DFT results

* Mo6WCo (C2/m): HSE06 (remark: not the ground state) density of states within about 0.4 eV of the Fermi level 0.461 states/eV per atom, spin polarisation near the Fermi level 0.17 %, highest zone-centre vibration of the computed cell 270.8 cm⁻¹, largest spin moment on one atom 2.105 μB
* AlAu2Ag2 (C2/m): vdW-DF-cx density of states within about 0.4 eV of the Fermi level 0.264 states/eV per atom
* C15 Cr2Zr: r²SCAN density of states within about 0.4 eV of the Fermi level 0.770 states/eV per atom
* ordered ZrAgAl0.5Ga0.5 (P-6m2): HSE12s density of states within about 0.4 eV of the Fermi level 0.508 states/eV per atom